DFT results

sapphire (Al₂O₃), arsenic dopant on an aluminum site, off-centre As configuration, q = -2, n_def = 1 × 10^20 cm^-3, phonon–electron scattering omitted by PBEsol (partly with r2SCAN force constants) + T-matrix and Boltzmann transport (remark: the same calculation in r2SCAN missed its lab check on dopants that give free carriers; the defect's scattering is probably a little low) → lattice thermal conductivity perpendicular to the c axis at room temperature 23.8 W m-1 K-1, phonon thermal conductivity parallel to the c-axis at room temperature 23.4 W m-1 K-1
first intermediate in the aqueous cleavage of the Si-O bond of SiF3-OSi(OH)F2 (a cluster model of SiO2) by water, 3 further explicit waters, in pure water, associative path; at this point: adduct by ωB97M-V/SMD//B3LYP-D4 → Wiberg bond order between the central Si and the leaving O 0.66, central Si atomic charge (IAO) 2.06 e, charge of the departing O atom in the intrinsic atomic orbital basis -1.03 e
amorphous InGaZnO₄ generated with a cooling rate of 3 K/ps, O atom (of those within 4 Å) whose 1s level changes most at an O vacancy (charge 0) by r2SCAN with half a core hole (remark: such values missed their lab check; a learned potential made the glass; some sites include a lasting rearrangement of the glass) → 16-site mean of the normalised first moment M1/M0 of the O K-edge XAS (528–548 eV integration window, 1 eV broadening, calibrated against the measured ZnO peak) 538.76 eV, centre of gravity of the oxygen K-edge X-ray absorption from 528 to 548 eV, with 1 eV broadening and the energy scale set by the measured ZnO peak, smallest of 16 site values 537.94 eV, O K-edge NEXAFS centroid position over 528–548 eV, highest among 16 sites, after broadening by 1 eV and aligning to the peak measured for ZnO 539.35 eV, O K-edge centroid scatter (1σ, 16 sites) 0.36 eV, E_centroid (O K-edge XAS, 528–548 eV, 1 eV broadening, calibrated to expt. ZnO peak, avg. of the 3 sites bonded to 2 Ga + 2 Zn) 538.71 eV, center of gravity of the O K-edge absorption from 528 to 548 eV (mean of the 5 sites coordinated to 1 In, 1 Ga and 1 Zn, with 1 eV broadening, energy scale calibrated to the measured ZnO peak) 538.84 eV
free-standing HfO₂ slab (parent phase: polar orthorhombic Pca21, orientation: (001), cation layers: 6), c as the polar axis, 1×2 slab, 1 O²⁻ removed from the negative side and placed on the positive side in each 52 Å² cell by one-shot HSE06 on r2SCAN+rVV10 orbitals and geometries (remark: not checked against measurements; rough, as the bare film leaves this phase) → formation energy per surface charge pair, referenced to the bare film (negative values are favorable) 3.222 eV
amorphous Si3N4 with 4.3 NH2 and 4.3 NH per nm² versus amorphous SiO2 with 4.1 OH per nm², initial uptake of tricarbonyl(trimethylenemethane)ruthenium after the inhibitor acetic acid (100 Pa; a full layer wherever it stays), precursor at 10 Pa by transition-state theory on ωB97M-V//r2SCAN+rVV10 (no better than guessing on published processes) (remark: r2SCAN+rVV10 missed its lab check on sticking probabilities; first steps on ideal surfaces, not a film's selectivity; one patch of a glass that a learned potential made; the reference surface relaxed to a lower form; the slab has a lower form; this approach missed its lab check on selectivity; uptake on Si3N4 is rough; uptake on SiO2 may be too high) → lg of the rate of uptake on Si₃N₄ divided by the rate of uptake on SiO₂, T = 150 °C -0.2, lg of the rate of uptake on Si₃N₄ divided by the rate of uptake on SiO₂, T = 250 °C 0.1
the reaction CH3CNHC* → CH3CNC* + H* on Ru(10-15) by harmonic transition-state theory on optB88-vdW//rev-vdW-DF2 (remark: the same calculation in rev-vdW-DF2 missed its lab check on barriers) → log10 k_fwd (s⁻¹) at 200 °C 1.1, log10 k_fwd (s⁻¹) at 300 °C 3.2, log10 k_fwd (s⁻¹) at 400 °C 4.6, log₁₀(k_−1/s⁻¹), reverse step, per site with θ = 1 for each reacting adsorbate, T = 300 °C 0.9
a Si dangling bond (backed by two O and one Si) near the interface of SiO2 on Si(111), 1.4 Å into the amorphous SiO2 from interface 1, total charge 0, reaction: Si• + H2 → Si-H + H by HISS (remark: one path at one site in one model; the released atom ends up bonded, not free; an end point may not be fully relaxed; the same calculation in HSE06 missed its lab check) → EIS − E(DB⁰) − E(H₂, gas) 0.10 eV, reaction energy at infinite separation of reactants and products 0.62 eV
the reaction CH2OH* → CHOH* + H* on Al-terminated Al3Ta(110) by harmonic transition-state theory on RPBE//rev-vdW-DF2 → log10 k_fwd (s⁻¹) at 200 °C -4.8, log10 k_fwd (s⁻¹) at 300 °C -1.8, log10 k_fwd (s⁻¹) at 400 °C 0.4, log₁₀(k_−1/s⁻¹), reverse step, per site with θ = 1 for each reacting adsorbate, T = 300 °C 8.6
hydrogen-occupied oxygen vacancy (one H) in a-In-Ga-Zn-O, metal atomic ratio In:Ga:Zn = 1:4:1, charge: -1, H–Ga bond: 1.57 Å, nearest O to H: 2.40 Å by r2SCAN meta-GGA (remark: a learned potential made the glass; this method's wavenumbers just missed their lab check) → largest harmonic wavenumber of the hydrogen vibrations 1922 1/cm, q_Bader(H) -0.47 e
gas-phase dissociation GeMe3(acac) → GeMe2(acac) + CH3, acac: acetylacetonato by PBE0-D3(BJ)//ωB97X-D3(BJ) (remark: not checked against measurements) → 0 K bond dissociation energy 2.32 eV
CsCl-type PdBe, geometry optimized at the r²SCAN level by r2SCAN + Boltzmann transport with a constant relaxation time (remark: this method missed its lab check on Hall coefficients for a constant mean free path; the lattice has imaginary phonons at 295 K in one or more functionals; the mean Hall coefficient's sign depends on the scattering that is assumed) → ordinary low-field Hall coefficient RH at 295 K (negative for electrons) 0.622 ×10⁻¹⁰ m³/C
Mo₅Si₃ (I4/mcm), off-center C on the Mo site, the 16k Mo site by DFT (PBEsol) (remark: not checked against measurements) → formation energy relative to the most stable C site in the extreme Mo-rich limit, where a native defect has zero formation energy 2.65 eV, formation energy relative to the most stable C site in the extreme Si-rich limit, where a native defect has zero formation energy 0.83 eV, ΔEf relative to the most stable C site (midpoint chemical potentials) 1.34 eV
4H-SiC (P6₃mc), boron dopant on a carbon site adjacent to the fluorine interstitial, 4H polytype, charge state 0, point group Cs by PBEsol at r2SCAN's lattice → d(B–F) at the defect 1.473 angstrom
amorphous In-Ga oxide (In:Ga = 3:1), O atom (bonded to 3 In at 2.05 to 2.13 Å), defect-free, quenched sample 3 by LAK on r2SCAN geometries (remark: such values missed their lab check; a learned potential made the glass) → C_Q(¹⁷O) 5.09 MHz
clean Si(100)-p(2×2) with buckled dimers, one impact of a neutral 25 eV H atom, perpendicular incidence, nominal impact point 0.1 Å from the topmost Si, incidence axis 0.10 Å from Si in the top layer and 1.82 Å from Si 1.4 Å below that layer, Ts = 0 K, evaluated at the projectile's force maximum by r2SCAN meta-GGA (remark: not checked against measurements; the pseudopotentials make the closest collision's repulsion too low; one trajectory, not a mean) → E_pot relative to the resting slab plus the isolated projectile 23.76 eV
gas-phase dissociative electron attachment e⁻ + RhCp(CNMe) → RhCp⁻ + CNMe, CNMe: methyl isocyanide by r2SCAN-D4//ωB97X-D3(BJ) (remark: not checked against measurements; a ground state's spin is unsure) → thermodynamic energy threshold E_thr at 0 K 1.49 eV